First-principles data

orthorhombic nickel monosilicide (#62), Be_Ni center, rich limits from the elemental reference phases or the onset of spontaneous vacancy formation, neglecting secondary compound phases by PBEsol on r²SCAN geometries (remark: not checked against measurements) => dissolution energy of Be from bulk Be (Ni-rich) 1.95 eV, dissolution energy of Be from bulk Be (Si-rich) 0.77 eV